Simulation summary

With DFT (r2SCAN), we obtain for an O atom (bonded to 1 In, 2 Ga and 1 Zn at 1.86 to 2.29 Å) in amorphous InGaZnO4 of low density (5.53 g/cm³) (defect-free, quenched sample 4) (remark: such values missed their lab check; a learned potential made the glass) a ¹⁷O QCC (C_Q) of -1.70 MHz and a η_Q of 0.53.